First-principles data

CrGaO3 (#161) / r2SCAN+U / m_e*: 2.09 m₀